With scalar-relativistic r²SCAN, we obtain for an isolated pair of neutral Rh and Ba atoms (lowest electronic state found, head-on collision, by centre-of-mass energy) (remark: not checked against measurements) a classical turning point at 1000 eV of 0.720 Å and a classical turning point at 3000 eV of 0.521 Å.